{"compound": "Ba₄B₂ON₄", "space_group": "Cmce", "system": "(1 0 0) surface, Ba-terminated, with BN₂ beneath", "method": "r2SCAN meta-GGA", "outer atoms move out from slab middle (Ba) [Å]": -0.12}
{"compound": "Pt₅SnP", "space_group": "P4/mmm", "system": "(1 0 1) surface, terminated by a half-occupied layer of Pt, with Pt and Pt beneath", "method": "r2SCAN meta-GGA", "outer atoms move out from slab middle (Pt) [Å]": -0.47}
{"compound": "uranyl selenite", "space_group": "P2₁/m", "system": "(0 0 1) surface, Se-terminated, with 2 O beneath", "method": "r2SCAN+rVV10", "outer atoms move out from slab middle (Se) [Å]": -0.03}
{"compound": "Mn3GeC", "space_group": "Pm-3m", "system": "(111) surface, ending in half a plane of C over Mn3Ge", "method": "r2SCAN meta-GGA", "outer atoms move out from slab middle (C) [Å]": -0.23}
{"compound": "CrMnAs", "space_group": "P4/nmm", "system": "(1 0 0) surface, CrMnAs-terminated, with CrMnAs beneath", "method": "r2SCAN meta-GGA", "outer atoms move out from slab middle (Cr) [Å]": -0.03, "outer atoms move out from slab middle (Mn) [Å]": -0.34, "outer atoms move out from slab middle (As) [Å]": 0.10}
{"compound": "Ba₂SrBN₃", "space_group": "P4/mmm", "system": "(1 1 0) surface, Ba₂SrBN₃-terminated, with Ba₂SrBN₃ beneath", "method": "r2SCAN meta-GGA", "outer atoms move out from slab middle (Ba) [Å]": 0.11, "outer atoms move out from slab middle (Sr) [Å]": -0.33, "outer atoms move out from slab middle (B) [Å]": -0.02}
{"compound": "LaYMn4Ge4", "space_group": "P4/mmm", "system": "(001) surface, ending in half a plane of La over Ge", "method": "r2SCAN meta-GGA", "outer atoms move out from slab middle (La) [Å]": -0.28}
{"compound": "erniggliite (Tl₂SnAs₂S₆)", "system": "(0001) surface, Tl-terminated, with 3 S beneath", "method": "r2SCAN+rVV10", "outer atoms move out from slab middle (Tl) [Å]": -0.10}
{"compound": "Ba₂FeO₄", "space_group": "P2₁/c", "system": "(0 1 1) surface, O-terminated, with BaO₂ beneath", "method": "r2SCAN+U", "outer atoms move out from slab middle (O) [Å]": -0.14}
{"compound": "Sc₃S₂", "space_group": "R-3m", "system": "(01-12) surface, Sc-terminated, with S, Sc and S beneath", "method": "r2SCAN meta-GGA", "outer atoms move out from slab middle (Sc) [Å]": -0.34}
{"compound": "CaYCuS3", "space_group": "Cmcm", "system": "(001) surface, ending in half a plane of CaCuS over S", "method": "r2SCAN meta-GGA", "outer atoms move out from slab middle (Ca) [Å]": -0.80, "outer atoms move out from slab middle (S) [Å]": -0.01, "outer atoms move out from slab middle (Cu) [Å]": -0.33}
{"compound": "magnesium germanium arsenide", "space_group": "I-42d", "system": "(0 0 1) surface, terminated by a half-occupied layer of As, with MgGe beneath", "method": "r2SCAN meta-GGA", "outer atoms move out from slab middle (As) [Å]": 0.13}
{"compound": "YbPdIn₂", "space_group": "Cmcm", "system": "(0 0 1) surface, In-terminated, with YbPd beneath", "method": "r2SCAN meta-GGA", "outer atoms move out from slab middle (In) [Å]": -0.05}
{"compound": "ZnMnSnF6", "space_group": "P-31c", "system": "(10-10) surface, ending in Zn (out of ZnMn) over half a plane of F, half a plane of F, Mn (out of ZnMn) and Sn2F4", "method": "r2SCAN+U", "outer atoms move out from slab middle (Zn) [Å]": -0.44}
{"compound": "CeCoAl", "space_group": "C2/m", "system": "(0 0 1) surface, Ce-terminated, with CoAl beneath", "method": "r2SCAN meta-GGA", "outer atoms move out from slab middle (Ce) [Å]": -0.10}
{"compound": "Ta2C", "space_group": "Pnma", "system": "(101) surface, ending in Ta over Ta and Ta", "method": "r2SCAN meta-GGA", "outer atoms move out from slab middle (Ta) [Å]": -0.13}
{"compound": "DyPd₂Si₂", "space_group": "I4/mmm", "system": "(1 0 1) surface, terminated by a half-occupied layer of Dy, with Pd beneath", "method": "r2SCAN meta-GGA", "outer atoms move out from slab middle (Dy) [Å]": -0.37}
{"compound": "Bi12SnO20", "space_group": "I23", "system": "(100) surface, ending in 2 O over 2 O and 4 Bi", "method": "r2SCAN meta-GGA", "outer atoms move out from slab middle (O) [Å]": -0.45}
{"compound": "DyCd₃", "space_group": "Cmcm", "system": "(0 1 0) surface, Cd-terminated, with Dy beneath", "method": "r2SCAN meta-GGA", "outer atoms move out from slab middle (Cd) [Å]": -0.12}
{"compound": "defect chalcopyrite zinc thiogallate", "system": "(1 1 0) surface, terminated by a half-occupied layer of GaS₂, with ZnGaS₂ beneath", "method": "r2SCAN meta-GGA", "outer atoms move out from slab middle (S) [Å]": -0.04, "outer atoms move out from slab middle (Ga) [Å]": -0.37}
{"compound": "LiBeP", "space_group": "P4/nmm", "system": "(0 0 1) surface, Li-terminated, with P beneath", "method": "r2SCAN meta-GGA", "outer atoms move out from slab middle (Li) [Å]": -0.12}
{"compound": "ErZrSb", "space_group": "I4/mmm", "system": "(101) surface, ending in half a plane of Zr over Er", "method": "r2SCAN meta-GGA", "outer atoms move out from slab middle (Zr) [Å]": -0.20}
{"compound": "Cu₂ZnSiTe₂S₂", "space_group": "C2", "system": "(0 0 1) surface, terminated by a half-occupied layer of Zn, with Te beneath", "method": "r2SCAN meta-GGA", "outer atoms move out from slab middle (Zn) [Å]": -1.56}
{"compound": "Ca₂Pd₂Ge", "space_group": "Fdd2", "system": "(0 1 0) surface, terminated by a half-occupied layer of Ge, with Ca beneath", "method": "r2SCAN meta-GGA", "outer atoms move out from slab middle (Ge) [Å]": -0.20}
{"compound": "BaBiO₂Cl", "space_group": "Cmcm", "system": "(1 3 0) surface, BiO₂Cl-terminated, with Ba beneath", "method": "r2SCAN meta-GGA", "outer atoms move out from slab middle (Bi) [Å]": 0.10, "outer atoms move out from slab middle (O) [Å]": -0.07, "outer atoms move out from slab middle (Cl) [Å]": -0.15}
{"compound": "YNiSn", "space_group": "P-62m", "system": "(10-10) surface, terminated by a half-occupied layer of YNiSn, with Sn beneath", "method": "r2SCAN meta-GGA", "outer atoms move out from slab middle (Sn) [Å]": 0.12, "outer atoms move out from slab middle (Ni) [Å]": -0.29, "outer atoms move out from slab middle (Y) [Å]": -0.21}
{"compound": "NiBi2", "space_group": "C2/m", "system": "(20-1) surface, ending in half a plane of Bi over Bi", "method": "r2SCAN meta-GGA", "outer atoms move out from slab middle (Bi) [Å]": -0.32}
{"compound": "CuGaSnS₄", "space_group": "I-4", "system": "(1 1 0) surface, terminated by a half-occupied layer of GaS₂, with CuSnS₂ beneath", "method": "r2SCAN meta-GGA", "outer atoms move out from slab middle (S) [Å]": -0.14, "outer atoms move out from slab middle (Ga) [Å]": -0.57}
{"compound": "WRu₆Al₅", "space_group": "Cmmm", "system": "(0 1 0) surface, Ru₂Al₂-terminated, with WRu₂Al beneath", "method": "r2SCAN meta-GGA", "outer atoms move out from slab middle (Al) [Å]": -0.03, "outer atoms move out from slab middle (Ru) [Å]": -0.04}
{"compound": "Gd3CdAlS7", "space_group": "P63", "system": "(10-10) surface, ending in half a plane of Cd over S", "method": "r2SCAN meta-GGA", "outer atoms move out from slab middle (Cd) [Å]": -0.25}
{"compound": "La₂Ir₃Sb₄", "space_group": "Pnma", "system": "(1 0 0) surface, terminated by a half-occupied layer of La, with Sb beneath", "method": "r2SCAN meta-GGA", "outer atoms move out from slab middle (La) [Å]": -0.34}
{"compound": "Ti₄InGaN₂", "space_group": "P-6m2", "system": "(0001) surface, terminated by a half-occupied layer of In, with Ti beneath", "method": "r2SCAN meta-GGA", "outer atoms move out from slab middle (In) [Å]": -0.03}